First-principles data

Task: estimate the r²SCAN with spin-orbit coupling result for LiAlTi2N4 (P2/m, No. 10).
Answer: band gap by r2SCAN with spin-orbit coupling 0.15 eV

Task: estimate the r²SCAN with spin-orbit coupling result for CaIn2As2Se2S2 (R-3m).
Answer: band gap by r2SCAN with spin-orbit coupling 0.00 eV

Q: What does r²SCAN with spin-orbit coupling give for Ru3Ge4Sb3 (Im-3m, No. 229)?
A: The band gap by r2SCAN with spin-orbit coupling is 0.00 eV.

Q: What does r²SCAN with spin-orbit coupling give for BiInO2 (P63/mmc, No. 194)?
A: The band gap by r2SCAN with spin-orbit coupling is 0.00 eV.

Task: estimate the r²SCAN with spin-orbit coupling result for LiAl2NbN4 (P2/m, No. 10).
Answer: band gap by r2SCAN with spin-orbit coupling 0.00 eV